Crystal	System	Method	Remark	Result
W (110), bare	WCl5 adsorbed on a full inhibitor layer of butanethiol (bound by BuSH → C4H9S* + ½ H2; 6.1 per nm²), 1.48 nm² cell, gas at 10 Pa	transition-state theory on rev-vdW-DF2//r²SCAN+rVV10	not checked against measurements; the adsorbed precursor is ionized, so this holds only at about one per cell; with estimated vibrations	log10 θ_eq of the intact molecule at 400 °C, neglecting reactions -6.6
non-crystalline HfO₂ with 6.7 surface OH groups per square nanometer	tetrakis(dimethylamido)hafnium adsorbed on a full inhibitor layer of pinacolborane (bound by HBpin + H* → BC6H12O2* + H2; 3.3 per nm²), less one molecule per cell,, 1.19 nm² cell, gas at 10 Pa	transition-state theory on r²SCAN+rVV10	not checked against measurements; one patch of a glass that a learned potential made; with estimated vibrations	log10 θ_eq of the intact molecule at 250 °C, neglecting reactions -7.2
amorphous SiO2 with 4.1 OH per nm²	dicarbonyl(cyclopentadienyl)(ethyl)ruthenium adsorbed on a full inhibitor layer of acetic acid (bound by AcOH + OH* → C2H3O2* + H2O; 3.4 per nm²), less one molecule per cell,, 1.45 nm² cell, gas at 10 Pa	transition-state theory on rev-vdW-DF2//r²SCAN+rVV10	not checked against measurements; one patch of a glass that a learned potential made; the slab has a lower form; with estimated vibrations	log10 θ_eq of the intact molecule at 250 °C, neglecting reactions -8.9
Cu (110), bare	tricarbonyl(trimethylenemethane)ruthenium adsorbed, 1.08 nm² cell, gas at 10 Pa	transition-state theory on r²SCAN+rVV10	the adsorbed molecule has a nearly broken bond	log10 θ_eq of the intact molecule at 250 °C, neglecting reactions 0.0